Calculated properties

Task: estimate the GGA-PBEsol result for ordered AlP<sub>0.25</sub>As<sub>0.75</sub> (Cm, monoclinic).
Answer: calculated widest gap in the density of states around E<sub>F</sub> 1.241 eV and calculated highest occupied to lowest unoccupied eigenvalue gap 1.241 eV

Task: estimate the GGA-PBE result for chromium iron germanide (Cr<sub>3</sub>Fe<sub>3</sub>Ge<sub>2</sub>) (P-6m2, hexagonal).
Answer: a-axis length 5.113 angstrom and c-axis lattice parameter 4.269 angstrom